With DFT-r2SCAN, we obtain for the bcc Mo Σ19 (116)[1-10] symmetric tilt grain boundary containing Ru (solute replacing Mo at 1.9 Å from the GB plane, coverage of 1 atom per 0.61 nm²) (remark: this method missed its lab check) an energy of the segregated solute minus that of the solute on a substitutional site in bulk Mo of -0.67 eV.